First-principles data

Task: estimate the r2SCAN on HSE06 geometries result for a Co-for-Hf substitution (CoHf) in m-hafnium oxide (charge +1, spin 1, about C1 symmetry, nucleus: Hf with 7 O at 2.03 to 2.37 Å, 4.1 Å from the atom with the most spin) (remark: hardly checked against measurements for such a metal; a lower, rearranged state exists; the ground state is unsure; the isotropic part lacks core polarization).
Answer: isotropic ¹⁷⁷Hf hyperfine coupling a -6.18 MHz and axial ¹⁷⁷Hf hyperfine coupling b (A∥ = a + 2b) -0.35 MHz